Crystal & Space group & System & Functional & Remark & Magnetic moment [Bohr magnetons per atom] \\
\hline
intermetallic Ta$_{2}$WCo & Fm$\bar{3}$m, #225 & on the lattice of Ta2WRu & mBEEF & - & 0.3 \\
RuCoGa2 & P4/mmm & on the lattice of RuPtGa2 & DFT (r2SCAN) & - & 0.1 \\
intermetallic Cu$_{3}$AlNi$_{2}$ & P3m1, #156 & - & DFT-PBEsol & doubtful & 0.1 \\
VZnBr4 & C2/m & - & r2SCAN+rVV10 & not the ground state & 0.5 \\
Fr$_{2}$RhF$_{5}$ (francium rhodium fluoride) & P4/mmm, #123 & -1% biaxial strain in the (001) plane & r2SCAN-L & - & 0.0 \\
intermetallic CoPt$_{2}$Cu$_{3}$ & Cmcm, #63 & - & DFT (LDA) & - & 0.2 \\
CrCu2Pd & P4/mmm & on the lattice of CrPt2Pd & DFT-PBEsol & - & 1.0 \\
Sr$_{2}$CoAuP$_{2}$ (strontium cobalt gold phosphide) & P$\bar{6}$m2, #187 & - & hybrid DFT (HSE06) & doubtful & 0.3 \\